Simulation summary

Within r²SCAN, InHf4N3 in P63/mmc is found to have a misfit strain for the best symmetry-preserving match to ZnO(0001) of 0.90 %, a smallest commensurate supercell area on ZnO(0001) with strain ≤ 2% of 9.00 Å², a lattice mismatch strain with ZnO(0001) for the best simple match that retains symmetry of 0.90 % and an epitaxial strain on ZnO(0001) (best simple match) of 0.90 %.

Within r²SCAN, Lu4TlN3 in P6_3/mmc is found to have a misfit strain for the best symmetry-preserving match to ZnO(0001) of 4.5 %, a smallest commensurate supercell area on ZnO(0001) with strain ≤ 2% of 118 Å², a lattice mismatch strain with ZnO(0001) for the best simple match that retains symmetry of 4.5 % and an epitaxial strain on ZnO(0001) (best simple match) of 4.5 %.